Computed values

[r2SCAN+rVV10] TaCuCo₄ in No. 216: calculated band gap = 0.00 eV